First-principles data

According to DFT-r2SCAN, an atom of carbon in place of silicon at the coincidence boundary between Si-terminated (111) NiSi2 and Ta-terminated (0001) TaN of the WC structure type (one solute atom per 0.88 nm², matched at 7:12 surface cells, rotated by 10.9°, TaN strained by -1% and -1%) (remark: not checked against measurements; an idealized interface, with no sites tried inside the TaN) has a segregation energy from its most stable form, off the lattice sites beside an empty Si site, in bulk NiSi2 (negative if bound) (most stable site) of -2.16 eV.
According to DFT-r2SCAN, Ta in place of Si at the Σ = 5 (310) symmetric tilt grain boundary (tilt axis [001]) in fluorite NiSi2 (substituting on the most compressed Si site, one solute atom per 0.92 nm²) (remark: not checked against measurements) has a segregation energy from its most stable form, off the lattice sites beside an empty Si site, in bulk NiSi2 (negative if bound) of 0.60 eV.
According to DFT-r2SCAN, C substituting for Si at the coincidence interface of Si-terminated NiSi2(111) with O-terminated α-quartz SiO2(0001) (substituting for Si 2.2 Å from the interface plane, one solute atom per 0.88 nm², matched at 7:4 surface cells, rotated by 19.1°, SiO2 strained by 2.4% and 2.4%) (remark: not checked against measurements; an idealized interface, with no sites tried inside the SiO2; the partner has distorted) has a segregation energy from its most stable form, off the lattice sites beside an empty Si site, in bulk NiSi2 (negative if bound) of -0.45 eV.